Calculated properties

r2SCAN+rVV10 run on a shorted capacitor of tetragonal (P4mm) BaTiO3 (001) between Pt(001) electrodes, 17 cation planes thick, ending in BaO, at -2% biaxial strain, fcc Pt strained to fit the film, abrupt single-domain model (remark: not checked against measurements) finished: lower principal strain of the electrode to fit the film (positive if tensile) = -1.3 %, higher principal strain of the electrode to fit the film (positive if tensile) = -1.3 %